{"compound": "film of NbP (001) (I41md) on Pt (111) (Fm-3m)", "method": "r2SCAN+rVV10", "remark": "the work of separation and contact potential missed their lab checks", "work of separation [J/m²]": 4.03, "contact potential [eV]": -1.26}
{"compound": "RbLaW2O8", "space_group": "C2/m", "system": "W on La's site", "method": "r2SCAN with HSE06 band edges", "transition level above valence band (0/-2) [eV]": 4.28, "transition level below conduction band (0/-2) [eV]": 0.92, "transition level above valence band (-2/-3) [eV]": 4.93, "transition level below conduction band (-2/-3) [eV]": 0.27}
{"compound": "Cu2Cd0.75Fe0.25GeSe4", "space_group": "#121", "system": "random substitutional alloy", "method": "r2SCAN", "net spin moment [μB/atom]": 0.00}
{"compound": "Nb2IrZn", "space_group": "#47", "system": "recoil-free γ-ray resonance absorption by iridium-193", "method": "r2SCAN", "quadrupole splitting (Ir) [mm/s]": -2.26, "field gradient Vzz (Ir) [×10²¹ V/m²]": -13.2, "field gradient's asymmetry (Ir)": 0.84}
{"compound": "Na3In3USe8", "space_group": "#166", "method": "r2SCAN+rVV10", "electrons per atom (filled shells, Se 4p)": 4.7, "band centre from the valence band top (filled shells, Se 4p) [eV]": -2.49}
{"compound": "MgPtAuIn", "space_group": "#99", "method": "r2SCAN", "field gradient Vzz (Au) [×10²¹ V/m²]": -9.84, "field gradient's asymmetry (Au)": 0.00, "quadrupole coupling size (Au) [MHz]": 130, "highest NQR line (Au) [MHz]": 65.1}
{"compound": "MnPtZn4", "space_group": "P21/m", "method": "r2SCAN", "field gradient Vzz (Pt) [×10²¹ V/m²]": -9.98, "field gradient's asymmetry (Pt)": 0.26}
{"compound": "CrAu8Zn2", "space_group": "#12", "method": "r2SCAN + SOC", "orbital moments (spins along [3 0 −4], Cr) [μB]": -0.024, "orbital moments (spins along b, Cr) [μB]": -0.026}
{"compound": "K2NiF4-type strontium orthotitanate", "system": "Ti(Sr) defect, in the growth regime where the defect forms most readily", "method": "r2SCAN with HSE06 band edges", "remark": "further charges may be stable", "formation energy with Fermi level in mid gap [eV]": -1.56}
{"compound": "HgVS2", "space_group": "#26", "method": "r2SCAN", "remark": "With all its spins parallel, the crystal lies 22 meV per spin above this order in r2SCAN, which is far more than in the model. So its spins don't follow the model, and none of these values can be relied on", "Curie Weiss temperature [K]": 196}
{"compound": "Sr3Ag2Sc2O5S2", "space_group": "#139", "method": "r2SCAN + SOC", "undoped Seebeck coefficient (a, 900 K) [μV/K]": -395, "undoped Seebeck coefficient (c, 900 K) [μV/K]": -1057}
{"compound": "Rb3AgHg2Cl8", "space_group": "P-3m1", "method": "r2SCAN+rVV10", "field gradient Vzz (Hg) [×10²¹ V/m²]": -22.0, "field gradient's asymmetry (Hg)": 0.00, "quadrupole coupling size (Hg) [MHz]": 206, "highest NQR line (Hg) [MHz]": 103}
{"compound": "BaZn3V2O8(OH)2", "space_group": "#166", "system": "Si(V) defect, in the growth regime where the defect forms most readily", "method": "r2SCAN with HSE06 band edges", "remark": "By its imaginary polar vibration the perfect crystal would distort at 0 K, and these numbers are for the undistorted form", "formation energy with Fermi level at valence band top (charge 0) [eV]": 1.82, "formation energy with Fermi level at valence band top (charge -1) [eV]": 3.07}
{"compound": "LiAuI6", "space_group": "P-1", "system": "197Au Mössbauer spectrum", "method": "r2SCAN+rVV10", "quadrupole splitting (Au) [mm/s]": 0.84, "field gradient Vzz (Au) [×10²¹ V/m²]": 7.55, "field gradient's asymmetry (Au)": 0.56}
{"compound": "SrAuZn2Si", "space_group": "#107", "system": "recoil-free γ-ray resonance absorption by gold-197", "method": "r2SCAN", "quadrupole splitting (Au) [mm/s]": -2.00, "field gradient Vzz (Au) [×10²¹ V/m²]": -18.8, "field gradient's asymmetry (Au)": 0.00}
{"compound": "Mg2Ir2In", "space_group": "P4/mbm", "system": "193Ir Mössbauer spectrum", "method": "r2SCAN", "quadrupole splitting (Ir) [mm/s]": 1.48, "field gradient Vzz (Ir) [×10²¹ V/m²]": 9.58, "field gradient's asymmetry (Ir)": 0.02}